Simulation summary

Calculations on chalcopyrite CuBSe2(110) surface (thickness t = 7.4 Å) with r²SCAN+D3(BJ)-ATM yield a CBM depth below vacuum of 3.9 eV.
With EV93, we obtain for the (110) surface of Si4C3Ge (Pmc21) (8.6 Å film) a CBM depth below vacuum of 3.7 eV.
With HISS+SOC, we obtain for a two-dimensional structure of NaTaBr6 (C2/m) (layer number N = 1) a CBM depth below vacuum of 4.8 eV.
With PBEsol, we obtain for Cs2MnF2Cl4(100) surface (I4/mmm) (thickness t = 13.8 Å) a CBM depth below vacuum of 5.3 eV.
With optPBE-vdW, we obtain for the (11-20) surface of YScCu2O4 (P-3m1) (5.0 Å film) a CBM depth below vacuum of 2.5 eV.
Calculations on the (010) surface of Ba2HfOS3 (Immm) (12.4 Å film) with HSEsol yield a CBM depth below vacuum of 2.6 eV.
With vdW-DF2, we obtain for CuGeAsSe(11-20) surface (R3m) (thickness t = 7.9 Å) a CBM depth below vacuum of 4.8 eV.
With N12-SX, we obtain for a (10-10)-oriented film of AlSiO3 (about 8 Å thick, orientation given in the ordered crystal's axes, with tellurium in place of the outermost oxygen) a CBM depth below vacuum of 2.4 eV.
With r2SCAN, we obtain for Ca2CdO3(10-10) surface (P-3m1) (thickness t = 8.8 Å) a CBM depth below vacuum of 2.4 eV.
Calculations on CdGeO3 perovskite(001) surface (thickness t = 10.5 Å) with HSEsol+SOC yield a CBM depth below vacuum of 5.0 eV.
Calculations on the (010) surface of Ag2AuGaF6 (C2/m) (17.1 Å film) with PBEsol yield a CBM depth below vacuum of 5.1 eV.
Calculations on Cs2PbSn2Te4(010) surface (C2/m) (thickness t = 4.4 Å) with HSE03 yield a CBM depth below vacuum of 3.5 eV.
Calculations on Ba4SbTe2Br(100) surface (I4/mmm) (thickness t = 13.8 Å) with LDA yield a CBM depth below vacuum of 2.9 eV.
With r2SCAN, we obtain for a two-dimensional structure of WMoS3Se (remark: doubtful) a CBM depth below vacuum of 4.3 eV.
With LDA, we obtain for a (001)-oriented film of PbCl2 (around 9 angstroms thick, outermost chlorine swapped out for bromine) a CBM depth below vacuum of 3.5 eV.
Calculations on a (001)-oriented film of LaBiO4 (about 10 Å thick, orientation given in the ordered crystal's axes, with sulfur in place of the outermost oxygen) with vdW-DF-cx yield a CBM depth below vacuum of 5.7 eV.
With PBEsol, we obtain for NaFeGe2O6(110) surface (C2/c) (thickness t = 13.1 Å) (remark: not the ground state) a CBM depth below vacuum of 5.6 eV.
With r²SCAN+rVV10, we obtain for the (100) surface of KMoPO5Cl (P4/nmm) (9.7 Å film) a CBM depth below vacuum of 4.5 eV.
Calculations on a two-dimensional structure of InSbGeTe4 (R3m) (layer number N = 1) with HSEsol (remark: doubtful) yield a CBM depth below vacuum of 4.9 eV.
With TM, we obtain for the (001) surface of KInS (Cmcm) (15.0 Å film) a CBM depth below vacuum of 2.8 eV.
With HISS+SOC, we obtain for BaCuBSe3(001) surface (C2/m) (thickness t = 21.2 Å) a CBM depth below vacuum of 3.1 eV.
Calculations on Cu2FeAlO4(10-10) surface (P-3m1) (thickness t = 4.9 Å) with r²SCAN+rVV10 yield a CBM depth below vacuum of 4.5 eV.
Calculations on InNbO4(010) surface (P2/c) (thickness t = 11.6 Å) with HSE06 yield a CBM depth below vacuum of 3.2 eV.
Calculations on MgHg3S3Se(11-20) surface (R3m) (thickness t = 8.3 Å) with PBEsol yield a CBM depth below vacuum of 4.6 eV.
Calculations on CuGe2As3(100) surface (Imm2) (thickness t = 4.0 Å) with HSE06 yield a CBM depth below vacuum of 4.2 eV.
Calculations on the (11-20) surface of OsTlO3 (R-3) (10.9 Å film) with PBEsol yield a CBM depth below vacuum of 4.2 eV.
With HISS, we obtain for a (100)-oriented film of Fr2SnI4 (slab thickness of about 12 Å, surface indexed in the ordered cell) a CBM depth below vacuum of 3.1 eV.
With r2SCAN, we obtain for BiIn3S6(010) surface (P2_1/m) (thickness t = 5.8 Å) a CBM depth below vacuum of 4.8 eV.
With PBEsol, we obtain for Sr2OTe(110) surface (Cmcm) (thickness t = 4.1 Å) a CBM depth below vacuum of 2.1 eV.
With rMS-RPBEl, we obtain for Sn3GeSe4(010) surface (P2/c) (thickness t = 16.6 Å) a CBM depth below vacuum of 3.9 eV.
Calculations on a sheet of Tl2ZrBr6 (R-3) (2 layers) with LDA yield a CBM depth below vacuum of 4.3 eV.
Calculations on the (100) surface of Cs2GeI4 (I4/mmm) (8.7 Å film) with r2SCAN yield a CBM depth below vacuum of 3.7 eV.